Sr2MnReO6 in P21/c | r²SCAN+U | elastic shear modulus 56.3 GPa | elastic modulus (E) 148 GPa | Poisson coefficient 0.32 | crystal density 6.65 g/cc | bulk modulus of elasticity 136 GPa | universal anisotropy index A^U 0.16
monoclinic MgTi$_2$Pd$_8$ in #12 | r2SCAN | cell volume per atom 15 Å3/atom
tetragonal Y$_2$Ni$_4$CuP$_3$ in #115 | r2SCAN | real part of the relative permittivity at 633 nm -1.8 | optical dielectric constant (imaginary part, 633 nm) 13
monoclinic Mg$_2$CuAuBi$_2$ in #6 | r2SCAN | formation energy per atom -0.2 eV/atom
triclinic Li$_2$Sr$_6$Cr$_2$ON$_8$ in #2 | r²SCAN + spin-orbit coupling | spin-splitting energy ΔE (VB) 0.00 meV | valence-band spin-splitting constant 0.00 eV Å | spin splitting Δ$_{CB}$ 0.00 meV | spin-splitting coefficient α$_{CB}$ 0.00 eV Å
monoclinic Sc$_2$Ta$_4$In$_3$C$_3$ in #15 | r2SCAN | number of electrons in occupied 3d states per Sc atom 1.9 | centre of gravity of the occupied Sc 3d states with respect to the Fermi energy -2.59 eV | number of electrons in occupied 5d states per Ta atom 3.9 | centre of gravity of the occupied Ta 5d states with respect to the Fermi energy -3.30 eV | number of electrons in occupied 5s states per In atom 1.1 | centre of gravity of the occupied In 5s states with respect to the Fermi energy -5.88 eV
antifluorite dirhodium phosphide | r2SCAN | reflectivity for light of wavelength 450 nm 59 % | reflectivity for light of wavelength 550 nm 49 % | reflectivity for light of wavelength 633 nm 49 % | reflectivity for light of wavelength 650 nm 49 %
rhombohedral Cu$_3$ZnSi in #166 | r2SCAN | ρλ along the worst axis 18.5 ×10⁻¹⁶ Ω m²
Y8IrAu2 in C2/m | r2SCAN | number of electrons in occupied 4d states per Y atom 2.1 | centre of gravity of the occupied Y 4d states with respect to the Fermi energy -1.56 eV | number of electrons in occupied 5d states per Ir atom 8.0 | centre of gravity of the occupied Ir 5d states with respect to the Fermi energy -2.79 eV | number of electrons in occupied 5d states per Au atom 9.5 | centre of gravity of the occupied Au 5d states with respect to the Fermi energy -5.04 eV
tetragonal Ba$_2$RhZnN in #123 | r²SCAN+rVV10 | number of electrons in occupied 2p states per N atom 4.2 | centre of gravity of the occupied N 2p states with respect to the Fermi energy -4.05 eV
Rb2EuCl4 in I4/mmm | r²SCAN+rVV10 shifted to the HSE06 gap | theoretical excess of the optical onset over the energy gap 0.24 eV | direct optical absorption onset E$_{onset}$ at 10 μm⁻¹ 3.81 eV | 589 nm absorption coefficient due to k-conserving transitions 0.00 per μm | ideal PCE at 0.5 μm absorber thickness (direct transitions only) 5.2 %
triclinic C$_{17}$H$_{19}$ClO in #2 | r²SCAN+rVV10 | number of electrons in occupied 2p states per C atom 2.9 | centre of gravity of the occupied C 2p states with respect to the top of the valence band -4.25 eV | number of electrons in occupied 1s states per H atom 0.7 | centre of gravity of the occupied H 1s states with respect to the top of the valence band -5.13 eV | number of electrons in occupied 2p states per O atom 4.8 | centre of gravity of the occupied O 2p states with respect to the top of the valence band -3.63 eV
rhombohedral Zr$_3$C$_2$ in #166 | r2SCAN | total magnetic moment per atom 0.0 μB/atom
monoclinic Ca$_2$Mg$_3$H$_{10}$ in #12 | r2SCAN | b-axis electron effective mass 0.48 mₑ | electron m* at 15° relative to the c axis 0.90 mₑ | effective mass of electrons at an angle of 15° to the normal of the (100) plane 2.0 mₑ
CaLaNi2Pt6B2 in Cmmm | r2SCAN | cell volume per atom 16 Å3/atom
rhombohedral LaYS$_2$ in #166 | r2SCAN | zz component of the S electric-field-gradient tensor in its principal axis system -0.04 ×10²¹ V/m²
cubic NbMnRuGe in #216 | r2SCAN | ε″ (interband, 3 eV) 35 | ε″ (interband, 5 eV) 15
rhombohedral NaBaB$_9$O$_{15}$ in #161 | r2SCAN | electron eff. mass (ab plane) 0.65 mₑ | c-axis electron effective mass 0.63 mₑ
rhombohedral Ca$_3$Rh$_7$Ga$_2$ in #166 | r2SCAN | elastic shear modulus 60.8 GPa | elastic modulus (E) 159 GPa | Poisson coefficient 0.31 | crystal density 7.87 g/cc | bulk modulus of elasticity 140 GPa | universal anisotropy index A^U 0.29
triclinic NpP$_2$IO$_8$ in #2 | HSE06 | theoretical minimum direct energy gap 0.09 eV
YSc7 in Immm | r2SCAN | elastic shear modulus 31.9 GPa | elastic modulus (E) 79.5 GPa | Poisson coefficient 0.25 | crystal density 3.21 g/cc | bulk modulus of elasticity 52.0 GPa | universal anisotropy index A^U 0.20
orthorhombic TlFeF$_3$ in #65 | r²SCAN+U | conduction-band density-of-states effective mass 0.85 mₑ | N$_C$ (300 K) 1.9e+19 cm⁻³ | energy distance to the next-lowest conduction band with the same spin orientation 0.78 eV | effective hole mass for density of states calculations 30 mₑ | effective valence band density of states (300 K) 4.2e+21 cm⁻³ | energy offset ΔE to the next same-spin valence band 1.82 eV
orthorhombic Sr$_2$PdAuIn$_4$ in #38 | r2SCAN | optical absorption per unit volume of a small spherical particle in water between 400 and 700 nm 16 μm²/μm³ | optical absorption per unit volume of a small spherical particle in water between 700 and 1350 nm 6.2 μm²/μm³
Ba2AuSe in Cmcm | r²SCAN+rVV10 | number of electrons in occupied 5p states per Ba atom 6.0 | centre of gravity of the occupied Ba 5p states with respect to the Fermi energy -14.43 eV | number of electrons in occupied 5d states per Au atom 9.8 | centre of gravity of the occupied Au 5d states with respect to the Fermi energy -4.70 eV | number of electrons in occupied 4p states per Se atom 5.5 | centre of gravity of the occupied Se 4p states with respect to the Fermi energy -3.50 eV